Relaxed structures from a DFT study of Cl on C's site at the Si core of the Frank partial of vacancy type in SiC (P63mc)

They can include metastable forms and reference structures, such as a clean host or a free molecule. Learned potentials proposed many of the starting structures, and made any amorphous part.

The defect in the perfect supercell (C383ClSi384, charge +3), relaxed in r2SCAN:
768
Lattice="15.992 -20.1532 0 15.992 20.1532 0 0 0 12.3107" pbc="T T T"
Cl 15.994 -18.327 0
C 17.792 -15.721 0
Si 15.994 -15.114 0
C 10.659 -13.223 0.001
C 15.993 -13.243 0.001
C 21.326 -13.224 0
Si 14.211 -12.585 0
Si 19.558 -12.581 0
C 8.884 -10.7 0
C 14.217 -10.701 0
C 19.548 -10.697 0
Si 10.658 -10.071 0
Si 15.992 -10.068 0
Si 21.327 -10.071 0
C 10.662 -8.187 0
C 15.992 -8.187 0.001
C 21.323 -8.187 0
Si 7.11 -7.561 0
Si 12.438 -7.554 0.001
Si 17.77 -7.553 0.001
Si 23.1 -7.557 0
C 7.111 -5.665 0
C 12.44 -5.662 0
C 17.769 -5.662 0
C 23.099 -5.663 0
Si 5.339 -5.049 0
Si 10.664 -5.039 0
Si 15.992 -5.036 0
Si 21.32 -5.039 0
Si 26.647 -5.048 0
C 5.336 -3.155 0
C 10.664 -3.151 0
C 15.992 -3.15 0
C 21.321 -3.15 0
C 26.65 -3.153 0
Si 3.569 -2.54 0
Si 8.891 -2.521 0
Si 14.216 -2.518 0
Si 19.543 -2.519 0
Si 24.867 -2.523 0
C 30.17 -0.663 0
C 3.561 -0.633 0
C 8.887 -0.625 0
C 14.216 -0.625 0
C 19.545 -0.625 0
C 24.876 -0.625 0
Si 5.352 -0.008 0
Si 10.669 -0.001 0
Si 15.992 -0.001 0
Si 21.317 -0.001 0
Si 26.643 -0.004 0
C 5.341 1.887 0
C 10.665 1.887 0
C 15.992 1.888 0
C 21.32 1.888 0
C 26.653 1.888 0
Si 7.132 2.522 0
Si 12.444 2.519 0
Si 17.767 2.519 0
Si 23.089 2.52 0
Si 28.402 2.543 0
Si 2.141 2.642 0
C 7.113 4.414 0
C 12.44 4.413 0
C 17.769 4.414 0
C 23.097 4.414 0.001
C 28.427 4.425 0
Si 5.349 5.049 0
Si 10.668 5.038 0
Si 15.992 5.036 0
Si 21.316 5.038 0
Si 26.632 5.049 0.001
C 10.663 6.926 0
C 15.992 6.926 0
C 21.322 6.926 0
Si 8.89 7.559 0
Si 14.216 7.554 0
Si 19.543 7.555 0
Si 24.867 7.563 0
C 8.885 9.452 0
C 14.216 9.451 0
C 19.546 9.451 0
Si 10.663 10.073 0
Si 15.992 10.069 0
Si 21.323 10.072 0
C 10.66 11.963 0
C 15.992 11.964 0
C 21.325 11.962 0
Si 12.435 12.586 0
Si 17.769 12.586 0
C 12.435 14.485 0
C 17.769 14.494 0
Si 15.992 15.098 0
C 15.992 17.052 0
Si 14.153 17.568 0
Si 15.992 19.569 0
Si 13.29 -15.08 1.543
C 13.323 -13.215 1.541
C 18.662 -13.215 1.541
Si 11.537 -12.583 1.54
Si 16.884 -12.584 1.542
C 11.549 -10.697 1.539
C 16.88 -10.701 1.538
C 22.212 -10.7 1.539
Si 7.994 -10.076 1.54
Si 13.325 -10.07 1.54
Si 18.66 -10.069 1.539
C 7.997 -8.189 1.54
C 13.327 -8.187 1.539
C 18.657 -8.187 1.539
C 23.988 -8.189 1.539
Si 9.774 -7.556 1.54
Si 15.104 -7.553 1.539
Si 20.435 -7.555 1.539
Si 25.764 -7.562 1.54
C 9.775 -5.663 1.539
C 15.104 -5.662 1.539
C 20.434 -5.662 1.539
C 25.763 -5.664 1.54
Si 8.001 -5.042 1.54
Si 13.328 -5.037 1.539
Si 18.657 -5.037 1.539
Si 23.984 -5.042 1.539
C 2.682 -3.167 1.543
C 8 -3.152 1.539
C 13.328 -3.15 1.539
C 18.657 -3.15 1.539
C 23.986 -3.151 1.539
Si 6.229 -2.526 1.54
Si 11.554 -2.519 1.539
Si 16.88 -2.518 1.539
Si 22.205 -2.52 1.539
Si 27.524 -2.531 1.543
C 6.223 -0.626 1.54
C 11.551 -0.625 1.539
C 16.88 -0.625 1.539
C 22.209 -0.625 1.539
C 27.539 -0.627 1.54
Si 2.695 -0.025 1.538
Si 8.008 -0.003 1.54
Si 13.33 -0.001 1.539
Si 18.655 -0.001 1.539
Si 23.979 -0.002 1.539
C 8.002 1.887 1.541
C 13.328 1.888 1.539
C 18.656 1.888 1.539
C 23.984 1.887 1.538
C 29.292 1.881 1.548
Si 9.784 2.52 1.54
Si 15.105 2.519 1.539
Si 20.429 2.519 1.539
Si 25.747 2.523 1.539
C 4.45 4.415 1.542
C 9.776 4.413 1.539
C 15.104 4.413 1.539
C 20.433 4.414 1.539
C 25.762 4.415 1.54
Si 8.007 5.041 1.54
Si 13.329 5.037 1.539
Si 18.654 5.037 1.539
Si 23.976 5.041 1.54
C 7.998 6.927 1.539
C 13.328 6.926 1.539
C 18.657 6.926 1.539
C 23.986 6.927 1.54
Si 6.228 7.564 1.54
Si 11.553 7.556 1.539
Si 16.88 7.554 1.539
Si 22.206 7.558 1.54
C 11.55 9.452 1.539
C 16.881 9.452 1.539
C 22.211 9.451 1.54
Si 7.999 10.077 1.539
Si 13.328 10.071 1.54
Si 18.658 10.071 1.539
C 13.327 11.964 1.54
C 18.658 11.964 1.539
Si 15.104 12.586 1.538
Si 20.439 12.587 1.54
C 15.104 14.494 1.538
C 20.44 14.484 1.539
Si 13.317 15.09 1.544
Si 18.669 15.09 1.543
C 15.093 -15.721 1.556
Si 18.684 -15.08 1.565
C 29.306 -3.167 1.55
C 0.908 -0.663 1.571
Si 29.302 -0.026 1.56
C 2.689 1.881 1.556
Si 4.505 2.526 1.561
Si 16.913 17.567 1.59
Si 14.923 -17.512 1.842
C 15.997 -18.272 3.099
Si 17.783 -17.61 3.094
C 17.771 -15.728 3.079
Si 16.006 -15.079 3.105
C 10.659 -13.224 3.079
C 15.992 -13.215 3.081
C 21.326 -13.224 3.079
Si 14.21 -12.58 3.083
Si 19.556 -12.581 3.084
C 8.884 -10.7 3.078
C 14.215 -10.697 3.079
C 19.547 -10.696 3.079
Si 10.658 -10.072 3.079
Si 15.992 -10.069 3.079
Si 21.327 -10.071 3.079
C 10.662 -8.187 3.078
C 15.993 -8.187 3.078
C 21.323 -8.187 3.078
Si 7.11 -7.56 3.079
Si 12.438 -7.554 3.078
Si 17.77 -7.553 3.078
Si 23.1 -7.557 3.078
C 7.11 -5.664 3.078
C 12.44 -5.662 3.078
C 17.769 -5.662 3.078
C 23.099 -5.663 3.078
Si 5.337 -5.047 3.08
Si 10.664 -5.039 3.078
Si 15.992 -5.036 3.078
Si 21.32 -5.038 3.078
Si 26.647 -5.047 3.08
C 5.337 -3.153 3.079
C 10.664 -3.151 3.078
C 21.321 -3.15 3.078
C 26.648 -3.153 3.081
C 15.992 -3.15 3.078
Si 3.57 -2.531 3.087
Si 8.891 -2.521 3.079
Si 14.217 -2.518 3.078
Si 19.543 -2.519 3.078
Si 24.866 -2.524 3.079
C 3.558 -0.627 3.079
C 8.887 -0.626 3.079
C 14.216 -0.625 3.078
C 19.545 -0.625 3.078
C 24.872 -0.627 3.078
C 30.205 -0.634 3.081
Si 5.347 -0.009 3.082
Si 10.668 -0.001 3.078
Si 15.993 -0.001 3.078
Si 21.317 -0.001 3.078
Si 26.638 -0.009 3.083
C 5.346 1.883 3.09
C 10.665 1.887 3.079
C 15.992 1.888 3.078
C 21.32 1.887 3.078
C 26.634 1.883 3.081
Si 7.13 2.521 3.083
Si 12.444 2.519 3.078
Si 17.767 2.519 3.078
Si 23.09 2.52 3.078
Si 28.377 2.526 3.11
C 7.113 4.414 3.079
C 12.44 4.413 3.078
C 17.769 4.413 3.078
C 23.097 4.414 3.078
C 28.424 4.415 3.081
Si 5.348 5.047 3.086
Si 10.668 5.038 3.078
Si 15.992 5.036 3.078
Si 21.316 5.038 3.078
Si 26.634 5.047 3.081
C 10.663 6.926 3.078
C 15.992 6.926 3.078
C 21.322 6.926 3.078
Si 8.89 7.559 3.079
Si 14.216 7.554 3.078
Si 19.543 7.555 3.078
Si 24.869 7.562 3.079
C 8.885 9.452 3.078
C 14.215 9.451 3.078
C 19.546 9.452 3.078
Si 10.663 10.073 3.078
Si 15.992 10.07 3.078
Si 21.322 10.073 3.079
C 10.66 11.963 3.078
C 15.992 11.964 3.078
C 21.324 11.963 3.079
Si 12.436 12.585 3.08
Si 17.771 12.585 3.08
C 12.435 14.484 3.082
C 17.77 14.485 3.08
Si 15.992 15.089 3.087
C 15.988 16.985 3.092
Si 14.208 17.612 3.086
Si 15.978 20.127 3.096
C 15.103 -15.737 4.62
Si 13.317 -15.102 4.622
Si 18.672 -15.101 4.625
C 13.326 -13.224 4.617
C 18.66 -13.222 4.618
Si 11.543 -12.588 4.618
Si 16.887 -12.579 4.622
C 11.55 -10.699 4.617
C 16.882 -10.696 4.617
C 22.212 -10.699 4.617
Si 7.994 -10.076 4.617
Si 13.324 -10.069 4.618
Si 18.66 -10.067 4.618
C 7.997 -8.189 4.617
C 13.327 -8.187 4.617
C 18.658 -8.185 4.617
C 23.988 -8.189 4.617
Si 9.774 -7.556 4.617
Si 15.104 -7.553 4.617
Si 20.435 -7.554 4.617
Si 25.763 -7.561 4.617
C 9.775 -5.663 4.617
C 15.104 -5.662 4.617
C 20.434 -5.662 4.617
C 25.763 -5.665 4.617
Si 8.001 -5.042 4.617
Si 13.328 -5.037 4.617
Si 18.657 -5.037 4.617
Si 23.984 -5.042 4.617
C 2.668 -3.153 4.618
C 8 -3.152 4.617
C 13.328 -3.15 4.617
C 23.985 -3.152 4.618
C 29.315 -3.156 4.619
C 18.657 -3.15 4.617
Si 6.229 -2.525 4.619
Si 11.554 -2.519 4.617
Si 16.88 -2.518 4.617
Si 22.205 -2.52 4.617
Si 27.533 -2.527 4.619
C 0.89 -0.628 4.617
C 6.222 -0.627 4.619
C 11.552 -0.625 4.617
C 16.88 -0.625 4.617
C 22.208 -0.626 4.617
C 27.538 -0.627 4.617
Si 2.672 -0.005 4.618
Si 8.006 -0.003 4.618
Si 13.33 -0.001 4.617
Si 18.655 -0.001 4.617
Si 23.978 -0.003 4.618
Si 29.305 -0.01 4.625
C 2.667 1.888 4.614
C 8.002 1.886 4.62
C 13.329 1.887 4.617
C 18.656 1.888 4.617
C 23.98 1.887 4.618
C 29.314 1.887 4.62
Si 4.456 2.524 4.622
Si 9.784 2.519 4.618
Si 15.106 2.519 4.617
Si 20.429 2.519 4.617
Si 25.743 2.522 4.623
C 4.446 4.415 4.617
C 9.776 4.413 4.617
C 15.105 4.413 4.617
C 20.433 4.413 4.617
C 25.76 4.414 4.618
Si 8.006 5.041 4.619
Si 13.33 5.036 4.617
Si 18.654 5.037 4.617
Si 23.977 5.041 4.618
C 7.999 6.927 4.617
C 13.328 6.925 4.617
C 18.657 6.926 4.617
C 23.986 6.927 4.617
Si 6.228 7.563 4.618
Si 11.553 7.556 4.617
Si 16.88 7.554 4.617
Si 22.206 7.558 4.617
C 11.55 9.451 4.617
C 16.881 9.451 4.617
C 22.211 9.452 4.617
Si 7.999 10.077 4.617
Si 13.327 10.069 4.617
Si 18.658 10.07 4.617
C 13.326 11.961 4.618
C 18.659 11.962 4.617
Si 15.102 12.583 4.619
Si 20.436 12.59 4.617
C 15.1 14.483 4.62
C 20.436 14.488 4.617
Si 13.322 15.101 4.619
Si 18.662 15.103 4.619
Si 16.886 17.619 4.626
Si 15.092 -17.626 4.66
C 16.002 -18.274 6.156
Si 17.781 -17.627 6.156
C 17.77 -15.737 6.156
Si 15.999 -15.099 6.156
C 10.66 -13.226 6.156
C 15.993 -13.222 6.156
C 21.325 -13.225 6.156
Si 14.213 -12.584 6.156
Si 19.555 -12.585 6.156
C 8.884 -10.7 6.156
C 14.215 -10.698 6.156
C 19.547 -10.697 6.156
Si 10.659 -10.073 6.156
Si 15.991 -10.067 6.156
Si 21.326 -10.072 6.156
C 10.662 -8.188 6.156
C 15.992 -8.186 6.156
C 21.323 -8.187 6.156
Si 7.109 -7.559 6.156
Si 12.438 -7.553 6.156
Si 17.77 -7.552 6.156
Si 23.099 -7.557 6.156
C 7.109 -5.663 6.156
C 12.44 -5.662 6.156
C 17.769 -5.661 6.156
C 23.098 -5.663 6.156
Si 5.336 -5.045 6.156
Si 10.664 -5.038 6.156
Si 15.992 -5.036 6.156
Si 21.32 -5.038 6.156
Si 26.648 -5.046 6.156
C 5.333 -3.152 6.156
C 10.664 -3.151 6.156
C 21.321 -3.15 6.156
C 26.65 -3.153 6.156
C 15.992 -3.15 6.156
Si 3.563 -2.526 6.156
Si 8.892 -2.522 6.156
Si 14.217 -2.518 6.156
Si 19.543 -2.519 6.156
Si 24.869 -2.523 6.156
C 3.554 -0.624 6.156
C 8.888 -0.626 6.156
C 14.216 -0.625 6.156
C 19.544 -0.625 6.156
C 24.873 -0.626 6.156
C 30.207 -0.628 6.156
Si 5.34 -0.004 6.156
Si 10.668 -0.002 6.156
Si 15.993 -0.001 6.156
Si 21.317 -0.001 6.156
Si 26.64 -0.005 6.156
C 5.333 1.887 6.156
C 10.666 1.887 6.156
C 15.992 1.888 6.156
C 21.318 1.887 6.156
C 26.646 1.887 6.156
Si 7.119 2.521 6.156
Si 12.444 2.519 6.156
Si 17.767 2.519 6.156
Si 23.087 2.52 6.156
Si 28.409 2.524 6.156
C 7.111 4.414 6.156
C 12.441 4.413 6.156
C 17.769 4.413 6.156
C 23.096 4.413 6.156
C 28.427 4.414 6.156
Si 5.343 5.044 6.156
Si 10.668 5.038 6.156
Si 15.992 5.036 6.156
Si 21.316 5.038 6.156
Si 26.641 5.045 6.156
C 10.663 6.926 6.156
C 15.992 6.926 6.156
C 21.322 6.926 6.156
Si 8.89 7.559 6.156
Si 14.216 7.554 6.156
Si 19.543 7.555 6.156
Si 24.87 7.561 6.156
C 14.216 9.45 6.156
C 8.885 9.452 6.156
C 19.546 9.451 6.156
Si 10.663 10.073 6.156
Si 15.992 10.069 6.156
Si 21.322 10.073 6.156
C 10.66 11.963 6.156
C 15.993 11.961 6.156
C 21.324 11.964 6.156
Si 12.436 12.587 6.156
Si 17.77 12.587 6.156
C 12.435 14.486 6.156
C 17.769 14.487 6.156
Si 15.992 15.1 6.156
C 15.991 16.998 6.156
Si 14.212 17.622 6.156
Si 15.99 20.138 6.156
Si 15.092 -17.626 7.651
C 15.103 -15.737 7.691
Si 13.317 -15.102 7.689
Si 18.672 -15.101 7.686
C 13.326 -13.224 7.694
C 18.66 -13.222 7.694
Si 11.543 -12.588 7.693
Si 16.887 -12.579 7.69
C 11.55 -10.699 7.695
C 16.882 -10.696 7.694
C 22.212 -10.699 7.695
Si 7.994 -10.076 7.694
Si 13.324 -10.069 7.693
Si 18.66 -10.067 7.694
C 7.997 -8.189 7.694
C 13.327 -8.187 7.695
C 18.658 -8.185 7.695
C 23.988 -8.189 7.695
Si 9.774 -7.556 7.694
Si 15.104 -7.553 7.695
Si 20.435 -7.554 7.695
Si 25.763 -7.561 7.694
C 9.775 -5.663 7.694
C 15.104 -5.662 7.695
C 20.434 -5.662 7.695
C 25.763 -5.665 7.694
Si 8.001 -5.042 7.694
Si 13.328 -5.037 7.695
Si 18.657 -5.037 7.695
Si 23.984 -5.042 7.694
C 2.668 -3.153 7.693
C 8 -3.152 7.694
C 13.328 -3.15 7.695
C 23.985 -3.152 7.694
C 29.315 -3.156 7.693
C 18.657 -3.15 7.695
Si 6.229 -2.525 7.692
Si 11.554 -2.519 7.695
Si 16.88 -2.518 7.695
Si 22.205 -2.52 7.694
Si 27.533 -2.527 7.693
C 0.89 -0.628 7.695
C 6.222 -0.627 7.693
C 11.552 -0.625 7.695
C 16.88 -0.625 7.695
C 22.208 -0.626 7.695
C 27.538 -0.627 7.694
Si 2.672 -0.005 7.693
Si 8.006 -0.003 7.693
Si 13.33 -0.001 7.695
Si 18.655 -0.001 7.695
Si 23.978 -0.003 7.694
Si 29.305 -0.01 7.687
C 2.667 1.888 7.697
C 8.002 1.886 7.692
C 13.329 1.887 7.695
C 18.656 1.888 7.695
C 23.98 1.887 7.694
C 29.314 1.887 7.691
Si 4.456 2.524 7.689
Si 9.784 2.519 7.693
Si 15.106 2.519 7.695
Si 20.429 2.519 7.695
Si 25.743 2.522 7.689
C 4.446 4.415 7.694
C 9.776 4.413 7.694
C 15.105 4.413 7.695
C 20.433 4.413 7.695
C 25.76 4.414 7.693
Si 8.006 5.041 7.693
Si 13.33 5.036 7.695
Si 18.654 5.037 7.695
Si 23.977 5.041 7.694
C 7.999 6.927 7.694
C 13.328 6.925 7.695
C 18.657 6.926 7.695
C 23.986 6.927 7.694
Si 6.228 7.563 7.693
Si 11.553 7.556 7.695
Si 16.88 7.554 7.695
Si 22.206 7.558 7.694
C 11.55 9.451 7.695
C 16.881 9.451 7.695
C 22.211 9.452 7.694
Si 7.999 10.077 7.695
Si 13.327 10.069 7.694
Si 18.658 10.07 7.694
C 13.326 11.961 7.694
C 18.659 11.962 7.694
Si 15.102 12.583 7.693
Si 20.436 12.59 7.694
C 15.1 14.483 7.692
C 20.436 14.488 7.694
Si 13.322 15.101 7.692
Si 18.662 15.103 7.692
Si 16.886 17.619 7.685
C 15.997 -18.272 9.212
Si 17.783 -17.61 9.218
C 17.771 -15.728 9.233
Si 16.006 -15.079 9.206
C 10.659 -13.224 9.233
C 15.992 -13.215 9.231
C 21.326 -13.224 9.233
Si 14.21 -12.58 9.228
Si 19.556 -12.581 9.227
C 8.884 -10.7 9.233
C 14.215 -10.697 9.233
C 19.547 -10.696 9.233
Si 10.658 -10.072 9.232
Si 15.992 -10.069 9.233
Si 21.327 -10.071 9.233
C 10.662 -8.187 9.233
C 15.993 -8.187 9.234
C 21.323 -8.187 9.233
Si 7.11 -7.56 9.233
Si 12.438 -7.554 9.233
Si 17.77 -7.553 9.233
Si 23.1 -7.557 9.233
C 7.11 -5.664 9.233
C 12.44 -5.662 9.234
C 17.769 -5.662 9.234
C 23.099 -5.663 9.233
Si 5.337 -5.047 9.232
Si 10.664 -5.039 9.233
Si 15.992 -5.036 9.233
Si 21.32 -5.038 9.233
Si 26.647 -5.047 9.232
C 5.337 -3.153 9.232
C 10.664 -3.151 9.233
C 21.321 -3.15 9.234
C 26.648 -3.153 9.231
C 15.992 -3.15 9.234
Si 3.57 -2.531 9.225
Si 8.891 -2.521 9.233
Si 14.217 -2.518 9.233
Si 19.543 -2.519 9.233
Si 24.866 -2.524 9.232
C 3.558 -0.627 9.232
C 8.887 -0.626 9.233
C 14.216 -0.625 9.233
C 19.545 -0.625 9.234
C 24.872 -0.627 9.233
C 30.205 -0.634 9.23
Si 5.347 -0.009 9.229
Si 10.668 -0.001 9.233
Si 15.993 -0.001 9.233
Si 21.317 -0.001 9.234
Si 26.638 -0.009 9.229
C 5.346 1.883 9.221
C 10.665 1.887 9.233
C 15.992 1.888 9.234
C 21.32 1.887 9.234
C 26.634 1.883 9.23
Si 7.13 2.521 9.228
Si 12.444 2.519 9.233
Si 17.767 2.519 9.234
Si 23.09 2.52 9.233
Si 28.377 2.526 9.201
C 7.113 4.414 9.232
C 12.44 4.413 9.233
C 17.769 4.413 9.233
C 23.097 4.414 9.233
C 28.424 4.415 9.231
Si 5.348 5.047 9.226
Si 10.668 5.038 9.233
Si 15.992 5.036 9.233
Si 21.316 5.038 9.233
Si 26.634 5.047 9.231
C 10.663 6.926 9.233
C 15.992 6.926 9.233
C 21.322 6.926 9.233
Si 8.89 7.559 9.233
Si 14.216 7.554 9.233
Si 19.543 7.555 9.233
Si 24.869 7.562 9.233
C 8.885 9.452 9.233
C 14.215 9.451 9.233
C 19.546 9.452 9.234
Si 10.663 10.073 9.233
Si 15.992 10.07 9.233
Si 21.322 10.073 9.233
C 10.66 11.963 9.233
C 15.992 11.964 9.234
C 21.324 11.963 9.233
Si 12.436 12.585 9.231
Si 17.771 12.585 9.232
C 12.435 14.484 9.23
C 17.77 14.485 9.232
Si 15.992 15.089 9.225
C 15.988 16.985 9.219
Si 14.208 17.612 9.226
Si 15.978 20.127 9.216
Si 14.923 -17.512 10.469
Si 18.684 -15.08 10.747
C 0.908 -0.664 10.741
Si 16.913 17.567 10.721
C 15.093 -15.721 10.755
Si 13.29 -15.08 10.768
C 13.323 -13.215 10.771
C 18.662 -13.215 10.771
Si 11.537 -12.583 10.771
Si 16.884 -12.584 10.77
C 11.549 -10.697 10.772
C 16.88 -10.701 10.774
C 22.212 -10.7 10.772
Si 7.994 -10.076 10.772
Si 13.325 -10.07 10.772
Si 18.66 -10.069 10.772
C 7.997 -8.189 10.772
C 13.327 -8.187 10.773
C 18.657 -8.187 10.772
C 23.988 -8.189 10.772
Si 9.774 -7.556 10.772
Si 15.104 -7.553 10.772
Si 20.435 -7.555 10.772
Si 25.764 -7.562 10.772
C 9.775 -5.663 10.772
C 15.104 -5.662 10.772
C 20.434 -5.662 10.772
C 25.763 -5.664 10.772
Si 8.001 -5.042 10.772
Si 13.328 -5.037 10.772
Si 18.657 -5.037 10.772
Si 23.984 -5.042 10.772
C 2.682 -3.167 10.768
C 8 -3.152 10.772
C 13.328 -3.15 10.772
C 18.657 -3.15 10.772
C 23.986 -3.151 10.772
C 29.306 -3.167 10.761
Si 6.229 -2.526 10.771
Si 11.554 -2.519 10.772
Si 16.88 -2.518 10.772
Si 22.205 -2.52 10.772
Si 27.524 -2.531 10.768
C 6.223 -0.626 10.771
C 11.551 -0.625 10.772
C 16.88 -0.625 10.772
C 22.209 -0.625 10.773
C 27.539 -0.627 10.771
Si 2.695 -0.025 10.773
Si 8.008 -0.003 10.771
Si 13.33 -0.001 10.772
Si 18.655 -0.001 10.772
Si 23.979 -0.002 10.772
Si 29.302 -0.026 10.751
C 2.689 1.881 10.755
C 8.002 1.887 10.771
C 13.328 1.888 10.772
C 18.656 1.888 10.772
C 23.984 1.887 10.773
C 29.292 1.881 10.764
Si 4.505 2.526 10.751
Si 9.784 2.52 10.772
Si 15.105 2.519 10.772
Si 20.429 2.519 10.772
Si 25.747 2.523 10.772
C 4.45 4.415 10.77
C 9.776 4.413 10.772
C 15.104 4.413 10.772
C 20.433 4.414 10.772
C 25.762 4.415 10.772
Si 8.007 5.041 10.771
Si 13.329 5.037 10.772
Si 18.654 5.037 10.772
Si 23.976 5.041 10.772
C 7.998 6.927 10.772
C 13.328 6.926 10.772
C 18.657 6.926 10.772
C 23.986 6.927 10.772
Si 6.228 7.564 10.771
Si 11.553 7.556 10.772
Si 16.88 7.554 10.772
Si 22.206 7.558 10.772
C 11.55 9.452 10.772
C 16.881 9.452 10.772
C 22.211 9.451 10.772
Si 7.999 10.077 10.772
Si 13.328 10.071 10.772
Si 18.658 10.071 10.773
C 13.327 11.964 10.772
C 18.658 11.964 10.773
Si 15.104 12.586 10.773
Si 20.439 12.587 10.772
C 15.104 14.494 10.773
C 20.44 14.484 10.772
Si 13.317 15.09 10.767
Si 18.669 15.09 10.768
